{"formula": "CuAl5", "sg": "P-6m2, no. 187", "xc": "DFT-PBEsol", "density of states within about 0.4 eV of the Fermi level [states/eV per atom]": 0.410}
{"formula": "NiRhF6", "sg": "R-3, no. 148", "case": "(10-10) surface, 5.7 Å thick", "xc": "r2SCAN+rVV10", "remark": "doubtful: it includes the strain energy of another functional's geometry", "surface energy [J/m²]": 0.71}
{"formula": "FeCo6Ga5", "sg": "Cmmm", "case": "(010) surface, 12.1 Å film", "xc": "DFT-r2SCAN", "remark": "doubtful: it includes the strain energy of another functional's geometry", "surface energy [J/m²]": 1.53}
{"formula": "NiTa2O6", "sg": "P42/mnm", "case": "Bi substituting for Ta, 1 in 8", "xc": "DFT-r2SCAN", "lattice constant a [Å]": 4.740, "lattice constant c [Å]": 9.162, "mean distance from the doped site to its 6 nearest neighbours [Å]": 2.093, "change in volume per atom [%]": 1.367}
{"formula": "Ba2CuGa3Ge4", "sg": "C222", "case": "In substituting for Ga (4-fold site), 1 in 9", "xc": "DFT-PBEsol", "density of states within about 0.4 eV of the Fermi level [states/eV per atom]": 0.308}
{"formula": "ordered Hf0.75Zr0.25Se1.25Te0.75", "sg": "Cm, no. 8", "xc": "optPBE-vdW", "formation energy [eV per atom]": -1.17}
{"formula": "In2PBi", "sg": "I-42d, no. 122", "case": "(110) surface, 8.9 Å thick", "xc": "DFT-HSE06", "ionization energy [eV]": 4.91}
{"formula": "TiMoNi2Al4", "sg": "Pmm2, no. 25", "case": "neutral antisite Ni on the Al sublattice (next to 6 Al, 4 Mo and 2 Ni), cell size N_atoms = 32", "xc": "DFT-r2SCAN", "mean outward shift of the defect site's first shell of neighbours [Å]": -0.034, "largest shift of a host atom [Å]": 0.136}
{"formula": "Mn2Fe4CoNi2Pd3", "sg": "Pmm2, no. 25", "xc": "PET-OMat-S (machine-learned potential)", "shear modulus (Hill average) [GPa]": 55.79, "Young's modulus (Hill average) [GPa]": 149.2, "highest zone-centre vibration of the computed cell [cm⁻¹]": 251.9, "energy of mixing from Mn2Fe4CoNi5 and Mn2Fe4CoPd5 in the Pmm2 structure [meV/atom]": 8.047, "Poisson's ratio (Hill average)": 0.337, "longitudinal speed of sound in a polycrystal [km/s]": 5.068}
{"formula": "Nb4V2C3", "sg": "P31m", "case": "(10-10) surface, 9.1 Å film", "xc": "DFT-r2SCAN", "density of states within about 0.2 eV of the Fermi level [states/eV per atom]": 0.600}
{"formula": "PtPdSi2", "sg": "Pmc2_1, no. 26", "xc": "DFT-r2SCAN", "formation energy [eV per atom]": -0.60}
{"formula": "Ag4CuS2", "sg": "R-3m", "case": "(0001) surface, 14.2 Å film", "xc": "DFT-r2SCAN", "density of states within about 0.2 eV of the Fermi level [states/eV per atom]": 0.410}
{"formula": "stannite-type CZGeS", "case": "Rh-on-Cu substitution, 1 in every 8 substituted", "xc": "DFT (LDA)", "remark": "doubtful: the moment doesn't fit the electron count, so bands are partly filled on this k-mesh", "net spin moment of the cell [μB]": 0.668, "largest spin moment on one atom [μB]": 0.364}
{"formula": "NaCrSe2", "sg": "R3m, no. 160", "case": "(11-20) surface, 5.6 Å thick", "xc": "r2SCAN+rVV10", "work function [eV]": 4.46}
{"formula": "ordered In0.125Ga0.25Al0.625N", "sg": "Pmm2, no. 25", "case": "neutral vacancy on the N sublattice (site 2 of 6), cell size N_atoms = 32", "xc": "TM", "remark": "doubtful", "net spin moment of the cell [μB]": 0.168, "largest spin moment on one atom [μB]": 0.037}
{"formula": "In4GaPAs4", "sg": "Cm", "case": "(010) surface, 8.4 Å film", "xc": "DFT-HSE06", "ionization energy [eV]": 5.39}
{"formula": "Ti2Pt3Cu3", "sg": "R32, no. 155", "case": "(10-10) surface, 10.1 Å thick", "xc": "DFT-HSE06", "work function [eV]": 4.36}
{"formula": "KAuS3", "sg": "C2/c, no. 15", "xc": "DFT-PBEsol", "volume [Å³ per atom]": 25.5}
{"formula": "LaCrP2O8", "sg": "P-3", "case": "neutral H interstitial, 36-atom cell, from the pure elements", "xc": "DFT-PBEsol", "formation energy [eV]": 1.73}
{"formula": "Pt2Ni3", "sg": "I4/mmm", "xc": "r2SCAN+rVV10", "remark": "doubtful: it includes the strain energy of another functional's geometry", "formation energy [eV per atom]": -0.02}
{"formula": "titanium disilicide (TiSi2)", "sg": "P3_212, no. 153", "case": "Sn-on-Si substitution, 1 in every 18 substituted", "xc": "DFT-HSE06", "density of states within about 0.4 eV of the Fermi level [states/eV per atom]": 0.316}
{"formula": "cinnabar-type mercury(II) selenide", "sg": "P3_221, no. 154", "case": "Pb-on-Hg substitution, 1 in every 12 substituted", "xc": "vdW-DF3-opt2", "remark": "doubtful: it includes the strain energy of another functional's geometry", "substitution energy [eV]": -0.40}
{"formula": "CsAu2P", "sg": "Cmcm, no. 63", "case": "(110) surface, 8.7 Å thick", "xc": "DFT-HSE06", "surface energy [J/m²]": 0.49}
{"formula": "Sc2PtPd", "sg": "Fm-3m", "case": "(110) surface, 13.8 Å film", "xc": "DFT (LDA)", "remark": "doubtful: it includes the strain energy of another functional's geometry", "surface energy [J/m²]": 1.44}
{"formula": "zircon-type hafnium(IV) silicate", "case": "C-on-O substitution, 1 in every 24 substituted", "xc": "DFT-HSE06", "remark": "doubtful", "computed widest gap near the Fermi level [eV]": 2.805, "measured": "undoped HfSiO4 (amorphous): band gap = 6.0 eV"}
{"formula": "Y3N2", "sg": "R-3m, no. 166", "xc": "DFT-HSE06", "computed band gap [eV]": 0.00}
{"formula": "Ag3Sb", "sg": "P6_3/mmc, no. 194", "xc": "DFT-r2SCAN", "elastic constant C33 [GPa]": 121.2, "elastic constant C44 [GPa]": 22.27, "Poisson's ratio (Hill average)": 0.404, "longitudinal speed of sound in a polycrystal [km/s]": 3.416, "transverse speed of sound in a polycrystal [km/s]": 1.369, "elastic Debye temperature [K]": 171.8}
{"formula": "Hf2ZrS3Se3", "sg": "P31m, no. 157", "xc": "HSEsol+SOC", "computed band gap [eV]": 1.15}
{"formula": "Ru4CoAl5", "sg": "P4/mmm", "case": "(110) surface, 8.3 Å film", "xc": "DFT-r2SCAN", "density of states within about 0.2 eV of the Fermi level [states/eV per atom]": 0.878}
{"formula": "K2NaNbSe4", "sg": "I-42m, no. 121", "case": "(100) surface, 8.0 Å thick", "xc": "DFT-HSE06", "remark": "doubtful: the cells may differ in a second way, such as a distortion that only some of them made, so their differences needn't come from the stated change", "electron affinity [eV]": 3.67}
{"formula": "Ta2Mo", "sg": "P4/nmm, no. 129", "case": "W-on-Mo substitution, 1 in every 8 substituted", "xc": "mBEEF", "density of states within about 0.4 eV of the Fermi level [states/eV per atom]": 0.932}
{"formula": "ordered In0.5Al0.5P0.5Sb0.5", "sg": "P3m1, no. 156", "case": "(11-20) surface, 6.3 Å thick", "xc": "DFT-r2SCAN", "ionization energy [eV]": 5.28}